Calculated properties

PBEsol predicts that LaAlN$_{2}$ (P2$_{1}$2$_{1}$2$_{1}$, no. 19) has a density of 5.89 g/cm³ and an energy above competing phases of 145 meV/atom.
r2SCAN gives Li$_{2}$Y$_{2}$MgZr$_{3}$N$_{7}$ (R3m, no. 160) a density of 5.48 g/cm³, an energy above competing phases of 26 meV/atom, a cohesive energy of 5.88 eV/atom and a states at Fermi level of 0.12 per eV per atom.
r2SCAN+U predicts that Cu$_{3}$ScGa$_{2}$O$_{6}$ (P$\bar{3}$m1, no. 164) has a density of 5.65 g/cm³ and an energy above competing phases of 30 meV/atom.
SCAN predicts that CaLaSn$_{2}$SiP$_{3}$S$_{12}$ (P1, no. 1) has a density of 3.31 g/cm³.
optB86b-vdW predicts that AgBiO$_{2}$ (R$\bar{3}$m, no. 166) has a density of 7.83 g/cm³ and an energy above competing phases of 77 meV/atom.
r2SCAN predicts that ordered PtTe$_{0.5}$Se$_{0.5}$ (R3m, no. 160) has a density of 11.33 g/cm³, an energy above competing phases of 48 meV/atom, a cohesive energy of 4.38 eV/atom and a states at Fermi level of 0.48 per eV per atom.
r2SCAN gives ordered Hf$_{1.5}$Ti$_{2.5}$N$_{5}$ (C2/m, no. 12) a density of 8.05 g/cm³, an energy above competing phases of 25 meV/atom, a cohesive energy of 6.83 eV/atom and a states at Fermi level of 0.23 per eV per atom.
r2SCAN+rVV10 predicts that Ca3SnSe2S2 (P4/mmm) has a density of 3.88 g/cm³, an energy above competing phases of 45 meV/atom and a cohesive energy of 4.61 eV/atom.
In experiments on Al2O3 (phase not stated), the cohesive energy is 6.428 eV per atom. In experiments on Al2O3 (sapphire, R-3c), the density is 3.98 g/cm³ (293 K). r2SCAN predicts that Al$_{2}$O$_{3}$ (Cmc2$_{1}$, no. 36) has a density of 2.58 g/cm³, an energy above competing phases of 98 meV/atom and a cohesive energy of 6.35 eV/atom.
r2SCAN+rVV10 gives Sr2AuP (Fm-3m) a density of 6.44 g/cm³, an energy above competing phases of 61 meV/atom and a cohesive energy of 3.85 eV/atom.
rev-vdW-DF2 predicts that ordered PdTe$_{0.25}$Se$_{0.75}$ (R3m, no. 160) has a density of 7.86 g/cm³, an energy above competing phases of 120 meV/atom and a states at Fermi level of 0.59 per eV per atom.
r2SCAN predicts that Zn16Zr15TiN32 (Pm) has a density of 5.63 g/cm³, an energy above competing phases of 49 meV/atom and a cohesive energy of 5.24 eV/atom.
r2SCAN gives (Se$_{4}$S$_{2}$)(Se$_{6}$)$_{2}$ (P$\bar{1}$, no. 2) a density of 4.18 g/cm³, an energy above competing phases of 33 meV/atom and a cohesive energy of 2.54 eV/atom.
r2SCAN+U predicts that ZnCr(BO$_{3}$)$_{2}$ (R$\bar{3}$, no. 148) has a density of 4.43 g/cm³ and an energy above competing phases of 71 meV/atom.
r2SCAN gives Cs$_{2}$Au$_{5}$In$_{8}$ (P$\bar{3}$m1, no. 164) a density of 8.05 g/cm³, an energy above competing phases of 45 meV/atom, a cohesive energy of 2.80 eV/atom and a states at Fermi level of 0.30 per eV per atom.
r2SCAN predicts that Ba3GaN3 (P63/m) has a density of 5.43 g/cm³, an energy above competing phases of -11 meV/atom and a cohesive energy of 4.02 eV/atom.
r2SCAN gives Li2NiAl4 (Cmcm) a density of 2.82 g/cm³, an energy above competing phases of 108 meV/atom, a cohesive energy of 3.41 eV/atom and a states at Fermi level of 0.23 per eV per atom.
r2SCAN+rVV10 predicts that Rh2IrTe3 (P63/mmc) has a density of 10.86 g/cm³, an energy above competing phases of 156 meV/atom, a cohesive energy of 4.63 eV/atom and a states at Fermi level of 0.58 per eV per atom.
r2SCAN predicts that Ge$_{2}$N$_{2}$Te (Cmc2$_{1}$, no. 36) has a density of 5.41 g/cm³, an energy above competing phases of 131 meV/atom and a cohesive energy of 3.92 eV/atom.
r2SCAN+U gives Ba$_{2}$CaWO$_{6}$ (R$\bar{3}$, no. 148) a density of 6.65 g/cm³.
r2SCAN+rVV10 gives Rb3SbF6 (P21/c) a density of 3.95 g/cm³, an energy above competing phases of 87 meV/atom and a cohesive energy of 3.83 eV/atom.
r2SCAN+rVV10 gives AcCdIn (P63mc) a density of 8.37 g/cm³, an energy above competing phases of -41 meV/atom, a cohesive energy of 3.17 eV/atom and a states at Fermi level of 0.11 per eV per atom.
r2SCAN gives Ti4VCN4 (I4/mmm) a density of 5.47 g/cm³, a cohesive energy of 6.67 eV/atom and a states at Fermi level of 0.342 per eV per atom.
r2SCAN gives Hg$_{3}$V$_{2}$O$_{6}$ (P2$_{1}$/c, no. 14) a density of 7.11 g/cm³, an energy above competing phases of 7 meV/atom and a cohesive energy of 4.23 eV/atom.